Calculated properties

r2SCAN+rVV10 run on BaTaO₃ (Pm3̄m), (310) face finished: surface energy per unit area = 1.49 J m-2
r²SCAN run on AlP (P6cc) finished: net magnetic moment μ = 0.00 μB per atom
r2SCAN+U run on Y₈WMo₇O₂₄ (P1) finished: density = 6.55 g/cc, energy above the lowest-energy combination of other phases = 30 meV atom⁻¹
r2SCAN+rVV10 run on Hg2(S3)(SO4) (P-1) finished: compression modulus = 35 GPa
r²SCAN run on Co₅Ir₂Pd₈ (I4/m) finished: compression modulus = 198 GPa
r2SCAN+rVV10 run on Er₂TeSe₂ (Immm) finished: ΔE_f = -1.98 eV per atom
G0W0 from r2SCAN (with r2SCAN's spin-orbit coupling added) run on ZnAl₄As₂Se₄ (C222) finished: calculated min. direct gap (G0W0, incl. SOC) = 3.04 eV, calculated difference between the direct and fundamental band gaps (G0W0+SOC) = 0.00 eV
r2SCAN+rVV10 run on InAlP2 (P-4m2) finished: cell volume per atom = 22.8 Å³ per atom
r2SCAN+rVV10 run on HgAl₂S₄ (P4̄2c) finished: density = 4.05 g/cc, energy above the lowest-energy combination of other phases = 27 meV atom⁻¹, atomization energy per atom = 3.89 eV per atom [observed: HgAl2S4 (tetragonal, chalcopyrite type, I-4): density = 4.08 g/cm³]
GGA-PBEsol run on CoZn (Pmma) finished: cell volume per atom = 11.6 Å³ per atom
r²SCAN run on HfZr₃Mn₄Si₄ (Pm) finished: ΔE_f = -0.76 eV per atom
r²SCAN run on Ti₁₂Os₁₈Ge₆H (C2/m), spin-paired calculation finished: ΔE_f = -0.51 eV per atom
r2SCAN+rVV10 run on pyrite-type RhTe₂, (201) face finished: E_vac − E_F = 4.79 eV
r²SCAN run on Y₂NiSi₃ (Fddd) finished: density = 4.81 g/cc, energy above the lowest-energy combination of other phases = -24 meV atom⁻¹, atomization energy per atom = 5.39 eV per atom, density of states at the Fermi level = 0.40 per eV per atom
r2SCAN+rVV10 run on YBi₂ScO₈ (C2/c), (221̄) face (remark: about 1.2 eV less on a face of like energy; a learned potential puts a cut that couldn't be used 0.14 J/m² lower) finished: ionization potential (semilocal DFT) = 7.59 eV, χ (semilocal DFT) = 6.19 eV
r²SCAN run on CaAlSiBO₆ (C2) finished: density = 3.57 g/cc, atomization energy per atom = 6.45 eV per atom
r²SCAN run on La₄Ga₂O (I4/mmm) finished: density = 6.06 g/cc, energy above the lowest-energy combination of other phases = 71 meV atom⁻¹, atomization energy per atom = 4.69 eV per atom, density of states at the Fermi level = 0.59 per eV per atom
r²SCAN run on Y₇As₃Se₆ (C2/m) finished: net magnetic moment μ = 0.00 μB per atom
r²SCAN run on Y₃Pd₂ (P4/mbm), (111) face finished: E_vac − E_F = 3.46 eV
r²SCAN run on Ba₃Pt₇Au₈ (Cmmm), (110) face finished: E_vac − E_F = 4.12 eV
HSE06+D3 run on Cu₂S (P6₃/mmc) finished: ΔE_f = -0.13 eV per atom [observed: formation enthalpy = -19 kcal/mol (II, 298 K)]
HSE run on Sr₅Bi₂O₂ (Ima2) finished: calculated VBM–CBM gap = 1.55 eV
LDA run on TiTcSi (P6̄2m), (112̄1) face finished: surface energy per unit area = 2.84 J m-2
r²SCAN run on TlHf₉TaO₂₁ (P1̄) finished: degree of elongation of the equilibrium particle shape = 1.18, degree of flatness of the equilibrium particle shape = 7.11, area fraction of the dominant facet family in the Wulff shape = 79 %, mean specific surface energy of the Wulff polyhedron = 0.42 J m-2, energy of formation of a 5 nm nanocrystal = -3.460 eV per atom, degree of sphericity of the equilibrium crystal habit = 0.50